DFT results

We ran DFT-r2SCAN on the (10-1) monoclinic Mg3Cr2F12 surface in P2_1/c and found that its adsorption energy of CO by the try's functional is -0.91 eV and its length of the adsorbed CO's bond is 1.119 Å.